First-principles data

Q: What does r2SCAN+U give for Ba7FeTi20O36 (space group Cm)?
A: The atomic volume is 12 Å³ per atom.